Calculated properties

ScCu2Ga in Fm-3m, cubic, constrained to the ScNi2Ga lattice by PET-OMAD-S (machine-learned potential) -> longitudinal wave velocity of the polycrystalline aggregate 5.290 km s⁻¹, isotropic aggregate VS 2.549 km s⁻¹, Debye temperature ΘD from the average sound velocity 360.7 K
CoOsAl2 in P4/mmm, tetragonal by rSCAN -> average DOS within approximately ±0.4 eV of the Fermi level 0.605 states/eV per atom, mixing enthalpy with respect to Pm-3m OsAl and Pm-3m CoAl 7.387 meV atom⁻¹
rutile-type SiO2, pressure: 4 GPa by DFT (LDA) -> orientationally averaged effective hole mass (harmonic average) 1.190 m_0
W2GeSi in P-6m2 by DFT (LDA) (remark: doubtful: it includes the strain energy of another functional's geometry) -> ΔHf 0.00 eV/atom
CuAu-ordered InGaP2 in P-4m2, tetragonal by DFT-PBEsol -> unit-cell parameter a 3.989 angstrom, lattice parameter c 5.691 angstrom, theoretical density 4.521 g/cm³, average nearest-neighbor distance 2.417 angstrom
silver subfluoride (Ag2F) in P-3m1, trigonal by DFT-PBEsol -> ρ × λ parallel to the c axis 69.92 10⁻¹⁶ Ω m²
B2AsSb in P-4m2, tetragonal, -1.5% isotropic strain within the (001) plane by PBE0 -> theoretical band gap 1.93 eV
InAlP2 in P-4m2, -1.2% uniaxial strain along [100] by PET-OMat-S (machine-learned potential) -> V/N 23.3 Å³ per atom